| formula | symmetry | case | functional | result |
|---|---|---|---|---|
| wurtzite AlN | - | C-for-N substitution | DD-RSH-CAM | distance from the C atom to its nearest neighbour, N (charge +5) 1.18 Å; displacement of the C atom from the lattice site (charge +5) 2.02 Å; distance from the C atom to its nearest neighbour, N (charge +4) 1.26 Å; displacement of the C atom from the lattice site (charge +4) 1.80 Å; distance from the C atom to its nearest neighbour, N (charge +3) 1.38 Å; displacement of the C atom from the lattice site (charge +3) 0.90 Å |
| wurtzite GaN | - | C-for-Ga substitution | r2SCAN | distance from the C atom to its nearest neighbour, N (charge +1) 1.56 Å; displacement of the C atom from the lattice site (charge +1) 0.01 Å |
| Al₇BN₈ | Cm | C-for-Al substitution, an ordered alloy, on the 4b site with 4 N neighbours at a mean 1.90 Å | HSE06 | distance from the C atom to its nearest neighbour, N (charge +1) 1.34 Å; displacement of the C atom from the lattice site (charge +1) 0.38 Å; distance from the C atom to its nearest neighbour, N (charge -1) 1.51 Å; displacement of the C atom from the lattice site (charge -1) 0.92 Å |
| ordered Sc₀.₁₂₅Al₀.₈₇₅N | Cm | C in an interstitial position, an ordered alloy | r2SCAN | distance from the C atom to its nearest neighbour, N (charge +4) 1.37 Å; distance from the C atom to its nearest neighbour, N (charge +3) 1.43 Å; distance from the C atom to its nearest neighbour, N (charge +2) 1.52 Å; distance from the C atom to its nearest neighbour, N (charge 0) 1.34 Å; distance from the C atom to its nearest neighbour, N (charge -1) 1.40 Å; distance from the C atom to its nearest neighbour, N (charge -2) 1.48 Å |